First-principles data

hexagonal intermetallic SrPt<sub>3</sub>Zn<sub>2</sub> (No. 191) was studied in r2SCAN, where its net magnetic moment μ equals 0.00 μB/atom.
NbBi2 (C2/m) was studied in r2SCAN, where its net magnetic moment μ equals 0.00 μB/atom.
monoclinic intermetallic V<sub>3</sub>ReOs<sub>2</sub>Be<sub>2</sub> (No. 5) was studied in PBE, where its net magnetic moment μ equals 0.00 μB/atom.
Within r²SCAN+rVV10, NaI (Fm-3m) is found to have a net magnetic moment μ of 0.00 μB/atom.
cubic intermetallic MgRu<sub>2</sub>Ga (No. 225) was studied in PBE, where its net magnetic moment μ equals 0.00 μB/atom.
Within PBE, CaCu2 (P6/mmm) is found to have a net magnetic moment μ of 0.00 μB/atom.
tetragonal silver barium mercury oxide Ag<sub>2</sub>BaHg<sub>2</sub>O<sub>4</sub> (No. 125) was studied in r2SCAN, where its net magnetic moment μ equals 0.00 μB/atom.
hexagonal intermetallic Sm<sub>3</sub>TiBi<sub>5</sub> (No. 193) was studied in r²SCAN+rVV10 (remark: 4f moments left out), where its net magnetic moment μ equals 0.00 μB/atom.
Within r2SCAN, Li2SrNb2O7 (I4/mmm) is found to have a net magnetic moment μ of 0.00 μB/atom.
Within r²SCAN+U, Ba2NiWO6 (P-3m1) is found to have a net magnetic moment μ of 0.00 μB/atom.
trigonal lithium silver boride Li<sub>2</sub>AgB<sub>2</sub> (No. 164) was studied in r2SCAN, where its net magnetic moment μ equals 0.00 μB/atom.
Within r2SCAN, LiGdSe2 (R-3m) is found to have a net magnetic moment μ of 0.00 μB/atom.
Within r2SCAN, monoclinic potassium niobium vanadium oxide K<sub>4</sub>Nb<sub>4</sub>V<sub>2</sub>O<sub>17</sub> (No. 8) is found to have a net magnetic moment μ of 0.00 μB/atom.
trigonal barium niobium oxide Ba<sub>2</sub>Nb<sub>3</sub>O<sub>9</sub> (No. 164) was studied in r2SCAN, where its net magnetic moment μ equals 0.00 μB/atom.
rhombohedral neodymium promethium nitride NdPmN<sub>2</sub> (No. 166) was studied in r²SCAN+rVV10 (remark: 4f moments left out), where its net magnetic moment μ equals 0.00 μB/atom.
Within PBE, orthorhombic intermetallic CoPd<sub>2</sub> (No. 71) is found to have a net magnetic moment μ of 0.89 μB/atom.
tetragonal yttrium copper zinc silicide YCuZnSi<sub>2</sub> (No. 119) was studied in PBE, where its net magnetic moment μ equals 0.00 μB/atom.
Within r²SCAN+D4, LaBiO2Te (P3m1) is found to have a net magnetic moment μ of 0.00 μB/atom.
Within r2SCAN, Cs8Lu3Al5O16 (P21) is found to have a net magnetic moment μ of 0.00 μB/atom.
orthorhombic thallium silver sulfide TlAgS (No. 63) was studied in optB86b-vdW, where its net magnetic moment μ equals 0.00 μB/atom.
SiBO3F (P21) was studied in r²SCAN+rVV10, where its net magnetic moment μ equals 0.00 μB/atom.
cubic strontium mercury fluoride SrHg<sub>3</sub>F<sub>8</sub> (No. 221) was studied in PBE0, where its net magnetic moment μ equals 0.00 μB/atom.
Within r2SCAN, cubic lutetium tantalum nitride Lu<sub>3</sub>TaN<sub>4</sub> (No. 221) is found to have a net magnetic moment μ of 0.00 μB/atom.
orthorhombic LiCoP<sub>3</sub>O<sub>9</sub> (No. 19) was studied in r²SCAN+U (remark: the magnetic order is undecided), where its net magnetic moment μ equals 0.21 μB/atom.